Simulation summary

* orthorhombic Sc5BiSb4 (Immm, No. 71): HSE06 calculated band gap with spin-orbit coupling 0.00 eV
* Rh2SnP (Pmmn): r2SCAN calculated band gap with spin-orbit coupling 0.00 eV
* orthorhombic Ag2Nb3TeS6 (Amm2, No. 38): r2SCAN calculated band gap with spin-orbit coupling 0.00 eV
* tetragonal BaPdPtSb2 (I4/mmm, No. 139): HSE06 calculated band gap with spin-orbit coupling 0.00 eV
* tetragonal SnTe3 (P4/mmm, No. 123): HSE06 calculated band gap with spin-orbit coupling 0.00 eV
* monoclinic Ta2PtSe6 (C2/m, No. 12): HSE06 calculated band gap with spin-orbit coupling 0.00 eV
* tetragonal Sr2Au3Al4Sb (P-4m2, No. 115): r2SCAN calculated band gap with spin-orbit coupling 0.00 eV
* orthorhombic NaSrSn2 (Cmcm, No. 63): r2SCAN calculated band gap with spin-orbit coupling 0.00 eV